{"formula": "NdRe2B2", "sg": "Fddd, no. 70", "xc": "DFT (r2SCAN)", "remark": "4f moments left out", "total magnetic moment per atom [μ_B/atom]": 0.00}
{"formula": "CsNaO", "sg": "P4/nmm", "xc": "a calculation of effective masses (r²SCAN on HSE06's structure, without spin-orbit coupling)", "averaged hole mass from the r2SCAN meta-GGA [m₀]": 4.71, "electron DOS mass [m₀]": 0.42, "electron effective mass in the lightest direction [m₀]": 0.41, "largest principal value of the conduction-band effective mass tensor [m₀]": 0.45, "interband spacing to the next-higher band at the electron band edge [eV]": 1.62, "hole density-of-states effective mass [m₀]": 16.57}
{"formula": "KMo4S8", "sg": "P-1, no. 2", "xc": "r²SCAN+rVV10", "mass per unit volume [g/cm3]": 3.88, "ΔE vs. competing phases [meV per atom]": 67, "E_coh per atom [eV per atom]": 4.78, "density of states at the Fermi energy [per eV per atom]": 0.16}
{"formula": "Ca4Ti3GeO12", "sg": "P21/c, no. 14", "xc": "DFT (r2SCAN)", "mass per unit volume [g/cm3]": 4.31, "ΔE vs. competing phases [meV per atom]": 7, "E_coh per atom [eV per atom]": 6.23}
{"formula": "SnRe2O9", "sg": "C2/c, no. 15", "xc": "DFT (r2SCAN)", "formation energy [eV per atom]": -1.66}
{"formula": "CaLuNi2As2", "sg": "P63/mmc, no. 194", "xc": "DFT (r2SCAN)", "average 700–1350 nm optical absorption per particle volume for a small spherical nanoparticle in water [μm² per μm³]": 10.2, "average 400–700 nm optical absorption per particle volume for a small spherical nanoparticle in water [μm² per μm³]": 23.1}
{"formula": "NaTlAl2Te4", "sg": "I422, no. 97", "xc": "DFT (r2SCAN)", "electronic part of the relative permittivity (εel)": 8.25}
{"formula": "Th3Bi4", "sg": "I-43d, no. 220", "xc": "DFT (r2SCAN)", "formation energy [eV per atom]": -0.80}